Calculated properties

According to PBE+D3, a neutral S antisite on the Se site (site 2 of 3) in trigonal ordered GaSe₀.₇₅S₀.₂₅ (P3m1, trigonal) (32-atom supercell at +2% (0001) epitaxial strain) (remark: doubtful) has a calculated largest spacing between adjacent energy levels near the Fermi level of 0.444 eV.
At the r²SCAN level, a substitutional Zn impurity at the In site in trigonal Sc₂InN₃ (P3̄m1, trigonal) (biaxially strained by +3% in the (0001) plane ({111} in cubic notation), substituted fraction 1/4) (remark: doubtful) shows a total spin moment ms of the cell of 0.472 μ_B and a largest local magnetic moment (spin contribution) of 0.048 μ_B.
According to HSE, the monoclinic Sc₂O₃ (100) surface (C2/m, monoclinic) (film thickness 22.5 Å) has an IP of 7.50 eV.
According to GGA-PBE, a substitutional Sb impurity at the S site (site 4 of 4) in monoclinic HfSnS₄ (P2₁, monoclinic) (1 in every 16 substituted) has a calculated HOMO-LUMO energy gap ΔEHL of 0.000 eV.